Relaxed structures from a DFT study of C on O's site next to Ti on Hf's site in HfO2 (P21/c); on the O site with 3 Hf at a mean 2.08 Å

They can include metastable forms, forms that only their symmetry keeps from distorting, and reference structures, such as a clean host or a free molecule. Many lattices were held, and may come from another functional. Learned potentials proposed many of the starting structures, and made any amorphous part.

A supercell with the defect (1 C, 47 Hf, 95 O and 1 Ti atoms, charge +1, net moment 1 μB), relaxed in HSE06:
144
Lattice="-4.2489 10.3633 -5.2169 4.2489 10.3633 5.2169 11.0918 -5.1816 -5.2374" pbc="T T T"
Ti 7.453 5.403 -8.955
O 6.12 6.51 -7.98
O 6.648 3.833 -7.729
O 6.639 9.022 -7.727
O 8.491 11.224 -7.056
O 8.472 0.842 -7.03
O 3.367 6.049 -7.04
O 8.381 6.009 -7.016
Hf 5.084 4.956 -6.751
Hf 5.089 10.153 -6.758
Hf 7.31 2.38 -6.333
Hf 2.215 7.566 -6.328
Hf 7.3 7.552 -6.313
O 9.039 -1.731 -6.055
O 9.055 3.453 -6.142
O 3.899 3.472 -6.016
O -1.185 8.639 -6.035
O 3.915 8.644 -6.036
O 9.023 8.636 -6.025
O 10.85 1.244 -5.365
O 5.74 11.625 -5.35
O 10.877 -3.889 -5.319
O 5.741 1.26 -5.346
O 5.73 6.437 -5.343
O 10.836 6.441 -5.345
O 0.601 6.475 -5.325
O 0.673 11.622 -5.34
O 10.879 11.624 -5.345
O 6.218 3.922 -5.117
O 1.131 9.114 -5.128
O 6.207 9.112 -5.11
O 8.054 1.744 -4.446
O 2.932 6.885 -4.434
O 8.035 6.914 -4.416
O 2.946 12.085 -4.415
O 8.049 12.075 -4.441
Hf 9.75 -2.358 -4.152
Hf 9.773 2.809 -4.175
Hf -0.399 7.939 -4.215
C -1.927 11.393 -4.241
Hf 4.655 2.797 -4.147
Hf 4.656 7.979 -4.142
Hf 9.754 8 -4.141
Hf -0.384 13.176 -4.114
Hf 4.662 13.176 -4.144
Hf 9.758 13.165 -4.147
Hf 6.879 0.228 -3.72
Hf 11.993 0.199 -3.711
Hf 1.781 5.388 -3.686
Hf 6.871 5.395 -3.704
Hf 11.986 5.391 -3.703
O -1.627 10.133 -3.746
Hf 1.772 10.587 -3.697
Hf 6.869 10.581 -3.705
Hf 11.989 10.591 -3.705
Hf 6.876 15.761 -3.709
O 8.602 4.318 -3.454
O 8.594 -0.85 -3.438
O 3.46 4.272 -3.372
O 3.451 9.466 -3.408
O 8.587 9.498 -3.418
O 3.478 14.687 -3.41
O 8.59 14.671 -3.427
O 10.432 1.338 -2.756
O 5.312 1.331 -2.738
O 0.213 6.502 -2.74
O 5.29 6.498 -2.723
O 10.426 6.522 -2.737
O 0.24 11.733 -2.68
O 5.301 11.691 -2.733
O 10.421 11.696 -2.738
O 5.308 16.882 -2.725
O 0.483 9.034 -2.563
O 5.794 -1.33 -2.519
O 0.674 3.806 -2.495
O 5.78 3.841 -2.499
O 10.901 3.846 -2.524
O 5.776 9.017 -2.505
O 10.907 9.04 -2.52
O 0.691 14.229 -2.492
O 5.785 14.209 -2.51
O 2.516 0.888 -1.831
O 7.625 0.878 -1.832
O 2.491 6.036 -1.796
O 7.613 6.045 -1.818
O 12.728 6.046 -1.818
O 2.498 11.213 -1.798
O 7.615 11.242 -1.823
O 2.488 16.423 -1.772
Hf 4.237 -0.203 -1.545
Hf 4.206 4.945 -1.513
Hf -0.896 4.962 -1.533
Hf 9.338 4.968 -1.547
Hf 4.216 10.138 -1.53
Hf 9.331 10.151 -1.539
Hf -0.943 10.251 -1.51
Hf -0.891 15.319 -1.519
Hf 4.219 15.331 -1.543
Hf 1.3 2.352 -1.121
Hf 6.463 2.375 -1.101
Hf 11.558 2.371 -1.109
Hf 6.439 7.547 -1.092
Hf 1.297 7.562 -1.094
Hf 11.549 7.56 -1.103
Hf 1.344 12.747 -1.07
Hf 6.44 12.736 -1.094
Hf 1.321 17.95 -1.075
O 13.278 3.444 -0.831
O 8.169 3.466 -0.811
O 3.015 8.639 -0.813
O 8.153 8.644 -0.814
O 3.062 13.811 -0.818
O 3.001 3.413 -0.721
O 4.87 6.431 -0.115
O 9.984 6.438 -0.13
O 4.871 11.621 -0.116
O 0.267 3.898 0.121
O 5.363 3.931 0.107
O 10.478 3.927 0.093
O 0.239 9.119 0.097
O 5.334 9.102 0.108
O 10.469 9.11 0.09
O 0.241 14.293 0.116
O 5.351 14.312 0.104
O 0.2 19.522 0.13
O 2.061 6.884 0.783
O 7.179 6.912 0.803
O 12.289 6.91 0.781
O 2.062 12.095 0.813
O 7.182 12.076 0.784
O 2.034 17.411 0.892
Hf 3.773 7.978 1.073
Hf 8.904 7.992 1.067
Hf 3.791 13.168 1.07
Hf 6.012 5.416 1.532
Hf 6.012 10.571 1.512
O 2.583 4.215 1.832
O 2.612 9.489 1.812
O 7.729 9.495 1.797
O 2.642 14.718 1.768
O 4.431 6.516 2.492
O 4.439 11.687 2.5
O 4.92 9.028 2.731
Hf 3.344 10.141 3.693
